Calculated properties

GGA-PBE run on PtCoOSe in R3m, -3% uniaxial strain along [11-20] finished: length of lattice vector a = 3.149 Å, c-axis lattice parameter = 20.08 Å, mass per unit volume = 10.31 g/cc, mean nearest-neighbour distance = 2.071 Å, smallest first-neighbour distance of cobalt = 2.045 Å, maximum distance from Co to its first-shell neighbors = 2.248 Å
GGA-PBE run on Na6Cl5Br in Cmmm, #65 finished: V/N = 24 Å3/atom